{"formula": "orthorhombic MnMo3", "sg": "Cmmm, no. 65", "xc": "PET-OMat-S (machine-learned potential)", "B0 [GPa]": 199}
{"formula": "rhombohedral ordered Hg0.5Zn0.5S0.25Se0.75", "sg": "R3m, no. 160", "xc": "MACE-MPA-0 (machine-learned potential)", "B0 [GPa]": 48}
{"formula": "LaCu2Pt3", "sg": "Cmmm", "xc": "PBEsol", "B0 [GPa]": 166}
{"formula": "Lu5TlWO12", "sg": "P1", "xc": "PET-OMAD-S (machine-learned potential)", "B0 [GPa]": 114}